Zr3Nb2HfGeSi2 [Amm2] was studied in PET-MAD-S 1.6 (machine-learned potential) (remark: doubtful: the cell and its end members may not have kept one structure), where its E_mix (ref. Hf3Zr3GeSi2 and Nb3Zr3GeSi2, both P-62m) equals 0.534 meV atom⁻¹.